DFT results

Task: estimate the r2SCAN meta-GGA result for SnSi2Ge3 (I-4m2) (uniaxially strained by -2% along [001]).
Answer: strain averaged over the two transverse directions 0.574 %

Task: estimate the r2SCAN meta-GGA result for BeHgS2 (P-4m2) (uniaxially strained by -1.5% along [001]).
Answer: strain averaged over the two transverse directions 0.615 %